Simulation summary

With TASK on r2SCAN+rVV10 geometries, we obtain for a polar Pca2_1 HfO2(111) slab between the (0001) faces of two ruthenium electrodes shorted together (6 cation planes thick, hcp Ru strained to fit the film, abrupt single-domain model, polarization counted from cubic fluorite, with 1/2 O removed for each outermost cation at its top interface, polarized toward the top interface) (remark: not checked against measurements) an out-of-plane internal field E_int in the film (positive if parallel to the polarization) of -1.3 MV/cm.